With PET-OMat-S (machine-learned potential), we obtain for O8 Ti3 V1 (space group Cm, no. 8) a Hill shear modulus of 56.89 GPa and a Hill-averaged Young's modulus of 153.1 GPa.

With r2SCAN+D4, we obtain for InAl2AsP2 (space group Cm) (remark: doubtful) a conduction-band effective mass of 0.33 mₑ.

With DFT (PBEsol), we obtain for ordered In0.5Ga0.5Te (space group I222, no. 23) a calculated energy gap of 0.00 eV.

Calculations on Al1 Co2 Pb2 (space group P-3m1, no. 164) (biaxial ε_∥ = +2%, (0001) plane) with DFT-LDA yield a unit-cell edge length a of 4.072 Å, a density of 10.18 g/cm³, a mean nearest-neighbour distance of 2.519 Å, a shortest Al nearest-neighbour distance of 2.435 Å, a first-shell Al bond distance (max.) of 2.435 Å and a relative change in the (0001) interplanar spacing of -3.168 %.